Formula, Space group, Theory, Cell volume per atom [A^3/atom]
Ca₃Pt₈In, "R3m, #160", DFT (r2SCAN), 18.4